We ran r2SCAN+SOC on Ba4 Ge1 P1 in #123 (+3.6% shear strain between [110] and [001]) and found that its DOS within ~0.2 eV of EF is 0.627 states/eV per atom, its strain energy is 1.188 meV/atom and its stress in shear is 0.265 GPa. When Cd3 Hg2 S5 in #160 is calculated with PBEsol (remark: doubtful), the isotropic average of the lattice thermal conductivity tensor at 300 K is 2.259 W/mK, the lattice thermal conductivity perpendicular to the c axis at 300 K is 2.724 W/mK and the average κL at 300 K (isotopically pure) is 2.304 W/mK.